Calculations on Hf2TaSe4Te2 in P3m1 (+1% uniaxial strain along [1-100], other dimensions held) with HSE06+D3(BJ) yield a calculated E_g of 0.00 eV.